one Cu adatom on Cu(100) with substitutional Sn at x = 0.25 in the first atomic layer by transition-state theory on PBEsol with r²SCAN+rVV10's prefactor (remark: not checked against measurements; the adatom is partly embedded, or the surface buckles under it; the added element's arrangement is assumed) → single-path hopping rate in the most favourable direction at 25 °C 2500 s⁻¹, single-path hopping rate in the most favourable direction at 100 °C 190000 s⁻¹, single-path hopping rate in the most favourable direction at 250 °C 2.7e+07 s⁻¹, single-path hopping rate in the most favourable direction at 400 °C 4.3e+08 s⁻¹
isolated W adatom on Ru(0001) under 3% biaxial tensile strain by transition-state theory on r²SCAN+rVV10 (remark: not checked against measurements) → single-path hopping rate in the most favourable direction at 25 °C 160 s⁻¹, single-path hopping rate in the most favourable direction at 100 °C 18000 s⁻¹, single-path hopping rate in the most favourable direction at 250 °C 3.8e+06 s⁻¹, single-path hopping rate in the most favourable direction at 400 °C 7.3e+07 s⁻¹
lone Mo adatom on the Mn-alloyed W(110) surface, with Mn in 25% of top-layer sites by transition-state theory on PBEsol (remark: not checked against measurements; the added element's arrangement is assumed) → single-path hopping rate in the most favourable direction at 25 °C 1.2e-11 s⁻¹, single-path hopping rate in the most favourable direction at 100 °C 5.9e-07 s⁻¹, single-path hopping rate in the most favourable direction at 250 °C 0.13 s⁻¹, single-path hopping rate in the most favourable direction at 400 °C 110 s⁻¹
single Cu adatom on Ru(1 ML, pseudomorphic)/Mo(110) by transition-state theory on r²SCAN+rVV10 (remark: not checked against measurements; the added element's arrangement is assumed) → single-path hopping rate in the most favourable direction at 25 °C 160 s⁻¹, single-path hopping rate in the most favourable direction at 100 °C 19000 s⁻¹, single-path hopping rate in the most favourable direction at 250 °C 4.6e+06 s⁻¹, single-path hopping rate in the most favourable direction at 400 °C 9.7e+07 s⁻¹
one Ir adatom on Ir(111) with substitutional Mn at x = 0.25 in the first atomic layer by transition-state theory on r²SCAN+rVV10 with PBEsol's prefactor (remark: not checked against measurements; the program warned about an electronic state; the added element's arrangement is assumed) → single-path hopping rate in the most favourable direction at 25 °C 100 s⁻¹, single-path hopping rate in the most favourable direction at 100 °C 12000 s⁻¹, single-path hopping rate in the most favourable direction at 250 °C 2.9e+06 s⁻¹, single-path hopping rate in the most favourable direction at 400 °C 6e+07 s⁻¹
single Cu adatom on fcc Co(100) by transition-state theory on RPBE (remark: the same calculation in r2SCAN+rVV10 missed its lab check on barriers) → single-path hopping rate in the most favourable direction at 25 °C 740000 s⁻¹, single-path hopping rate in the most favourable direction at 100 °C 1.5e+07 s⁻¹, single-path hopping rate in the most favourable direction at 250 °C 4.9e+08 s⁻¹, single-path hopping rate in the most favourable direction at 400 °C 3.4e+09 s⁻¹